The etch step CF3I(g) → CF3 (on 1 O and 1 Zr) + I (on 2 Zr) (CF3I breaking its C-I bond) on bare monoclinic ZrO2(-111) (1.33 nm² cell) was studied in HSE06-D3(BJ)//r2SCAN+rVV10, where its calculated initial thin-slab band gap including surface states equals 5.25 eV, its highest occupied level of the slab relative to the vacuum level before reaction equals -7.57 eV, its energy of the lowest unoccupied state of the initial slab, referenced to vacuum equals -2.32 eV, its calculated energy gap Eg of the thin slab with its surface states at the transition state equals 2.87 eV and its calculated band gap of the thin slab with adsorbed products, including surface states equals 3.96 eV.

An N atom (bonded to 6 Ti at 2.09 to 2.15 Å; 3.0 Å from the defect's centre; 2.1 Å into the electrode from the electrode's outer plane) at an N vacancy (4.2 Å into the electrode from the electrode's outer plane) in a stack of amorphous HfO2 sandwiched between TiN(001) electrodes was studied in r²SCAN (remark: one small model of the interface; the stack has a lower, rebuilt form), where its q_Bader(N) in the ground state equals -1.86 e.

Within harmonic transition-state theory on optB88-vdW//rev-vdW-DF2, the reaction Ru(cyclo[C(C(CH3)2)CHCHC(CH3)CHCH])(chd)* → Ru(chd)* + cyclo[C(C(CH3)2)CHCHC(CH3)CHCH]* on Ru(0001) (chd: 1,3-cyclohexadiene) (remark: the same calculation in rev-vdW-DF2 missed its lab check on barriers; a bond is so stretched that an adsorbate may be little more than its pieces; the path may not begin at the reactant's pose; no saddle was found on the path) is found to have a log10 kf(200 °C) in s⁻¹ of 13.0, a log10 kf(300 °C) in s⁻¹ of 13.1 and a log10 kf(400 °C) in s⁻¹ of 13.1.

Within transition-state theory on r2SCAN+rVV10, the reaction [C2H3O2]* + Ru(acac)3 → acac* + [C2H3O2]Ru(acac)2 (Ru(acac)3 = tris(acetylacetonato)ruthenium) at a full inhibitor layer of acetic acid (bound by AcOH + NH2* → C2H3O2* + NH3; 4.3 per nm²) on amorphous Si3N4 surface with 4.3 NH2 nm⁻² and 4.3 NH nm⁻² (1.16 nm² supercell, gas pressure 10 Pa) (remark: not checked against measurements; crowded by its periodic images; from a constrained structure, not a true saddle; its edge-sharing tetrahedra may be unusually reactive; one patch of a glass that a learned potential made; the slab has a lower form; with estimated vibrations) is found to have a log10(A / s⁻¹) for the reaction from the adsorbed state at 250 °C of 11.6 and a log k (base 10, k in s⁻¹) for the surface reaction from the adsorbed state at 250 °C of -27.5.

Within LAK, TlAuSb (Pna21, no. 33) (geometry optimized at the r²SCAN level, axis convention c < a < b) (remark: without dispersion, so weakly bound layers or chains may lie too far apart) is found to have a ρ₀λ product along a (constant mean free path approximation) of 108 ×10⁻¹⁶ Ω m², a product of bulk resistivity and electron mean free path for current along b, with constant mean free path of 51.9 ×10⁻¹⁶ Ω m², a (ρ₀λ)_c, constant mean free path of 89.3 ×10⁻¹⁶ Ω m² and a ρ·λ (constant-MFP model, with ρ taken as 3/Tr σ) of 75.5 ×10⁻¹⁶ Ω m².

Within r²SCAN, a Ga atom (bonded to 4 O; 3.31 Å from the defect) at an O vacancy (charge +2; the missing O was bonded to 1 In, 1 Ga and 1 Zn; nearest metals Zn at 2.0 Å, Ga at 2.3 Å, In at 2.5 Å, Ga at 3.1 Å and Ga at 3.3 Å) in InGaZnO4 (amorphous) (remark: not checked against measurements; a learned potential made the glass; without the cell's charged background, about 0.2 eV higher per unit of positive charge; with the core hole its sign may differ) is found to have an initial-state chemical shift of the Ga 1s binding energy from its mean in the defect-free film of -0.12 eV and an initial-state ΔBE(Ga 1s) vs. the same atom without the defect of 0.01 eV.

Within r²SCAN, an O atom (bonded to 2 Ga and 1 Zn at 1.83 to 2.06 Å) in amorphous In-Ga-Zn-O (In:Ga:Zn = 1:4:1) (quenched sample no. 1, free of defects) (remark: such values missed their lab check; a learned potential made the glass) is found to have a ¹⁷O quadrupole coupling constant (C_Q) of 4.20 MHz and an EFG asymmetry parameter η of 0.68.

Within rev-vdW-DF2, MoO2Cl2 adsorbed on the clean Ti(0001) surface (not dissociated, surface concentration 0.84E14 cm-2) (remark: the program warned about an electronic state; partly dissociated, with a bond stretched by over 18%) is found to have a d_min(Mo_ads-Ti_surf) of 2.45 Å.